First-principles data

- monoclinic Mg<sub>8</sub>Sn<sub>2</sub>Se<sub>5</sub>STe<sub>4</sub> [Pm]: HSE06 hybrid DFT (remark: doubtful: it includes the strain energy of another functional's geometry) energy of mixing from Mg4SnS3Te2 and Mg4SnSe3Te2 in the R3m structure 1.040 meV/atom
- hexagonal LaH<sub>3</sub>O<sub>3</sub>, neutral native O interstitial, 28-atom supercell: HSE06 hybrid DFT calculated widest gap near the Fermi level 5.603 eV, calculated gap between filled and empty levels 5.603 eV
- LaNiSiN [P4/nmm], (100) surface, 7.6 Å film: SevenNet-l3i5 (machine-learned potential) surface energy 0.94 J/m2
- monoclinic Ba<sub>2</sub>SnPbOs<sub>2</sub>O<sub>12</sub> [C2]: vdW-DF2 calculated band gap 0.00 eV
- monoclinic TiAl<sub>5</sub> [C2/m], substitutional Ge on the Al site (site 1 of 3), 1 of 30 replaced: BEEF-vdW density of states within about 0.4 eV of the Fermi level 0.630 states/eV per atom
- Ti3Ru [Immm], (010) surface, 4.4 Å film: GGA-PBEsol density of states within about 0.2 eV of the Fermi level 1.554 states/eV per atom
- rhombohedral CaCoNi<sub>2</sub>Ga<sub>4</sub> [R-3m], (11-20) surface, thickness t = 10.0 Å: GGA-PBEsol surface energy 1.36 J/m2
- tetragonal MgLa<sub>2</sub>P<sub>2</sub> [P4/mbm]: HSE06 hybrid DFT calculated band gap 0.00 eV
- monoclinic BaAg<sub>2</sub>SnS<sub>2</sub>Se<sub>2</sub> [C2]: GGA-PBEsol calculated gap between filled and empty levels 0.084 eV
- Ta3Mo2 [P4/mmm], neutral Mo vacancy (site 2 of 2), 40-atom cell: r2SCAN meta-GGA mean outward shift of the defect site's first shell of neighbours -0.016 Å, largest shift of a host atom 0.027 Å
- monoclinic Au<sub>6</sub>Ag<sub>2</sub>Zn<sub>3</sub> [C2/m], (0 0 1) surface, thickness t = 10.3 Å: GGA-PBEsol (remark: doubtful: this method may have relaxed the cell to another structure than the given one) surface energy 1.36 J/m2
- tetragonal Mg<sub>2</sub>CdZnO<sub>4</sub> [P-4m2], substitutional Ag on the Zn site, 1 of 8 replaced: r2SCAN meta-GGA lattice constant a 3.339 Å, lattice constant c 9.278 Å, mean distance from the doped site to its 4 nearest neighbours 2.181 Å, change in volume per atom 0.930 %
- tetragonal FeCo<sub>5</sub>Ga<sub>4</sub> [P4/mmm]: PET-OMat-S (machine-learned potential) energy of formation -0.23 eV/atom
- orthorhombic Sn<sub>2</sub>Ge<sub>3</sub>SeTe<sub>4</sub> [Imm2], (1 0 0) surface, thickness t = 8.4 Å: HSE12s electron affinity 4.14 eV
- TiRu4Al3 [I4/mmm], Pt substituting for Ru, 1 in 16: SevenNet-l3i5 (machine-learned potential) substitution energy -1.01 eV
- Cs2MnSe2 [Ibam]: PBEsol+DMFT (remark: not the ground state) largest lasting moment of a d shell in the paramagnet 4.780 μB, largest instantaneous moment of a d shell 4.803 μB
- WMoCr [P4/nmm], (100) surface, 4.6 Å film: HSE12s+SOC (remark: doubtful: it includes the strain energy of another functional's geometry) surface energy 4.01 J/m2
- calcium peroxide (CaO<sub>2</sub>), film, in (001) orientation,, ≈14 Å thick, Ca → Mg substitution at the outermost Ca sites: GGA-PBEsol ionization energy 4.98 eV
- orthorhombic Al<sub>3</sub>GaSb<sub>2</sub>As<sub>2</sub> [Cmm2]: r2SCAN meta-GGA energy of formation -0.38 eV/atom
- Hf3ZrS8, Se substituting for S (next to 2 Hf and 1 Zr) in a sheet, 1 in 24: GGA-PBEsol ionization energy 6.27 eV
- Fe2CoGe [F-43m], Cd substituting for Ge, 1 in 8: GGA-PBEsol (remark: doubtful: the average over energy may be far from the value at the Fermi level itself, and can even change the other way) density of states within about 0.4 eV of the Fermi level 0.683 states/eV per atom, spin polarisation near the Fermi level -7.83 %
- Y6Si2AsTe3 [P-1], neutral Y vacancy (next to 3 Si and 3 Te), 36-atom cell: HSE12s density of states within about 0.4 eV of the Fermi level 0.196 states/eV per atom
- rhombohedral CdZn<sub>2</sub>S<sub>3</sub> [R3m], neutral S monovacancy (next to 1 Cd and 3 Zn), 24-atom supercell: r2SCAN meta-GGA mean outward shift of the defect site's first shell of neighbours -0.159 Å, largest shift of a host atom 0.928 Å
- monoclinic Ba<sub>2</sub>YS<sub>3</sub> [C2/m], (0 1 0) surface, thickness t = 6.3 Å: HSE06 hybrid DFT (remark: doubtful: it includes the strain energy of another functional's geometry) surface energy 0.89 J/m2